Calculations on LaAcTh<sub>2</sub>As<sub>4</sub> in P2/m with r²SCAN+rVV10 yield a formation enthalpy of -1.72 eV per atom.